Computed values

PBEsol gives a free-standing 2D crystal of Zr2TiS6 an electron affinity of 5.60 eV.
HSE06 gives Sc4TlIn3Se8 [R-3m] an excess enthalpy over a mechanical mixture of R-3m ScInSe2 and R-3m ScTlSe2 of 0.552 meV per atom.
PBEsol+U predicts that a (001)-oriented TiMnO4 surface [P2/c] (9.7 Å film) (remark: not the ground state) has a max. atomic spin moment ms of 3.004 μB.
r2SCAN predicts that a (100)-oriented Ti2BN surface [Cmcm] (4.7 Å film) has a mean density of states in a window of roughly ±0.2 eV centred on EF of 0.671 states/eV per atom.